formula  symmetry  theory  remark  mean electron mass [m_e]
Sc5GaN6  C2/m  LDA  doubtful  0.28
Ca₂C₃  #58  GGA-PBEsol  -  0.70
Mg2ZnN2  C2/m  LDA  -  0.19
Cs₃ClBr₂  #164  PBEsol+D3(BJ)  -  0.37